Calculated properties

When C on Si's site next to Mg on Si's site in β-Si3N4 in P63/m (charge 0) is calculated with DFT (r2SCAN) (remark: such values missed their lab check), the initial-state N 1s binding-energy shift from the perfect crystal (one atom 0.8 Å from the defect's centre) is -0.10 eV, the initial-state N 1s binding-energy shift from the perfect crystal (one atom 2.0 Å from the defect's centre) is 1.24 eV, the initial-state N 1s binding-energy shift from the perfect crystal (one atom 2.4 Å from the defect's centre) is -1.66 eV, the initial-state Si 2p binding-energy shift from the perfect crystal (one atom 2.5 Å from the defect's centre) is -0.02 eV, the initial-state N 1s binding-energy shift from the perfect crystal (one atom 2.5 Å from the defect's centre) is 1.50 eV and the initial-state Si 2p binding-energy shift from the perfect crystal (one atom 2.6 Å from the defect's centre) is -0.28 eV.

When Hᵢ in h-BN in P6₃/mmc, no. 194 (at the experimental lattice parameters, charge state +1) is calculated with DFT (r2SCAN) (remark: such values missed their lab check), the initial-state N 1s binding-energy shift from the perfect crystal (one atom 1.0 Å from the defect's centre) is 3.23 eV, the initial-state N 1s binding-energy shift from the perfect crystal (mean over 3 atoms 2.5 Å from the defect's centre) is 0.86 eV and the initial-state N 1s binding-energy shift from the perfect crystal (mean over 6 atoms 2.8 Å from the defect's centre) is 1.20 eV.

We ran DFT (r2SCAN) on a vacancy of N next to interstitial H in wurtzite AlN in P63mc (charge -2) (remark: such values missed their lab check) and found that its initial-state N 1s binding-energy shift from the perfect crystal (one atom 3.8 Å from the defect's centre) is -0.72 eV and its initial-state N 1s binding-energy shift from the perfect crystal (one atom 3.9 Å from the defect's centre) is -0.76 eV.

We ran DFT (r2SCAN) on the Hᵢ–Nᵢ pair in wurtzite GaN in P6₃mc, no. 186 (in the q = 0 charge state) (remark: such values missed their lab check) and found that its initial-state N 1s binding-energy shift from the perfect crystal (one atom 0.5 Å from the defect's centre) is 0.96 eV, its initial-state N 1s binding-energy shift from the perfect crystal (one atom 1.7 Å from the defect's centre) is -0.48 eV, its initial-state N 1s binding-energy shift from the perfect crystal (one atom 2.5 Å from the defect's centre) is -0.06 eV, its initial-state N 1s binding-energy shift from the perfect crystal (one atom 2.6 Å from the defect's centre) is 0.25 eV, its initial-state N 1s binding-energy shift from the perfect crystal (one atom 2.7 Å from the defect's centre) is -0.13 eV and its initial-state N 1s binding-energy shift from the perfect crystal (one atom 2.8 Å from the defect's centre) is 0.08 eV.